DFT results

According to r2SCAN, LiSnRuO4 (Imma) has a magnetization M of 0.04 μB per atom. According to r2SCAN, Na$_2$MnV$_2$Se$_6$ (C2/m) has a magnetization M of 0.64 μB per atom. According to r2SCAN+U, CaMg$_{14}$NiO$_{16}$ (Pmmm) has a magnetization M of 0.00 μB per atom. At the r2SCAN level, UB$_2$ (uranium diboride) (P6/mmm) shows a magnetization M of 0.40 μB per atom. At the r2SCAN+rVV10 level, GdI (R-3m) shows a magnetization M of 3.98 μB per atom. According to r2SCAN+U+rVV10, RbCoCl$_3$ (rubidium cobalt trichloride) (P6$_3$/mmc) has a magnetization M of 0.00 μB per atom. At the r2SCAN level, Ni12CuGa3 (P4/mmm) shows a magnetization M of 0.31 μB per atom. At the r2SCAN level, Ta$_2$Ru$_3$In (P4/mmm) shows a magnetization M of 0.06 μB per atom. At the r2SCAN+rVV10 level, TlRuH$_2$F$_8$ (C2/m) shows a magnetization M of 0.00 μB per atom. At the r2SCAN level, Ni$_4$IrSn (C2/m) shows a magnetization M of 0.00 μB per atom. At the r2SCAN+rVV10 level, FrEuI$_3$ (Cmcm) shows a magnetization M of 1.40 μB per atom. At the r2SCAN level, Mn$_5$Co$_{24}$ (I-43m) shows a magnetization M of 2.14 μB per atom. At the r2SCAN level, Ti$_5$FeNi$_4$ (P4/mmm) shows a magnetization M of 0.00 μB per atom. At the r2SCAN+U level, BaFe$_4$Sb$_2$O$_{12}$ (I4/m) shows a magnetization M of 0.00 μB per atom. According to r2SCAN+U+rVV10, HfVCl$_6$ (P-31c) has a magnetization M of 0.00 μB per atom. According to r2SCAN, MnRh5Cu2 (I4/mmm) has a magnetization M of 0.00 μB per atom. At the r2SCAN level, YMnFeSi$_2$ (I-4m2) shows a magnetization M of 0.00 μB per atom. According to r2SCAN, NbV$_4$Ga (Cmmm) has a magnetization M of 0.00 μB per atom. At the r2SCAN level, Zr$_6$FePd$_2$ (P-62m) shows a magnetization M of 0.00 μB per atom. According to r2SCAN+rVV10, C$_{16}$H$_{28}$CuN$_2$O$_{10}$S$_4$ (P-1) has a magnetization M of 0.02 μB per atom. At the r2SCAN level, CsCd(CO$_3$)$_2$ (C2/c) shows a magnetization M of 0.10 μB per atom. According to r2SCAN, ScTi$_3$As$_2$ (I4mm) has a magnetization M of 0.00 μB per atom. According to r2SCAN, Hf$_3$CoAl$_3$Ge$_2$ (P-62m) has a magnetization M of 0.15 μB per atom. At the r2SCAN+U level, thortveitite-type manganese pyrovanadate shows a magnetization M of 0.91 μB per atom. According to r2SCAN+U, K$_3$VSi$_2$O$_7$ (Cmcm) has a magnetization M of 0.00 μB per atom. At the r2SCAN level, Cr2Rh5Ir (Pbam) shows a magnetization M of 0.00 μB per atom. According to r2SCAN, CePd3Ga8 (R-3m) has a magnetization M of 0.08 μB per atom. At the r2SCAN+U level, U(PO$_4$)(OH) (Cmce) shows a magnetization M of 0.00 μB per atom. According to r2SCAN+U, Li$_2$NiCr$_3$O$_8$ (R-3m) has a magnetization M of 0.57 μB per atom. According to r2SCAN, InMnY3S7 (P63) has a magnetization M of 0.00 μB per atom. According to r2SCAN+rVV10, ReH$_2$Cl$_6$ (C2/c) has a magnetization M of 0.00 μB per atom. According to r2SCAN, Sc$_2$Co$_3$Ga (R-3m) has a magnetization M of 0.62 μB per atom.